Calculated properties

We ran r²SCAN+rVV10 on the reaction O-H* + Hf(NEtMe)4 → O-Hf(NEtMe)3* + HNEtMe (Hf(NEtMe)4 = tetrakis(ethylmethylamido)hafnium) on monoclinic HfO2(-111) hydroxylated to 2.3 OH/nm² at terminal sites and 2.3 OH/nm² at bridging sites (1.31 nm² supercell) and found that its QTAIM charge of the reacting H atom at the transition state is 0.57 e, its QTAIM charge of the reacting Hf atom at the transition state is 2.57 e and its QTAIM charge of the reacting N atom at the transition state is -1.21 e.
When the reaction C8H18O3P* + H2O → OctPO3H2 + OH* at a full inhibitor layer of octylphosphonic acid (bound by OctPO3H2 → PC8H18O3* + ½ H2; 5.4 per nm²) on bare W(110) slab (1.48 nm² supercell) is calculated with r²SCAN+rVV10, the QTAIM charge of the reacting H atom at the transition state is 0.66 e.
We ran r²SCAN+rVV10 on the reaction O-H* + Hf(MeCp)2Me(OMe) → O-Hf(MeCp)2Me* + MeOH (Hf(MeCp)2Me(OMe) = methoxo(methyl)bis(methylcyclopentadienyl)hafnium) on a-SiO2 in the dried state (surface concentration of free OH: 1.4/nm²) with Si sites that are strained and exposed (1.45 nm² supercell) (remark: one patch of a glass that a learned potential made; the slab has a lower form) and found that its QTAIM charge of the reacting H atom at the transition state is 0.64 e and its QTAIM charge of the reacting Hf atom at the transition state is 2.28 e.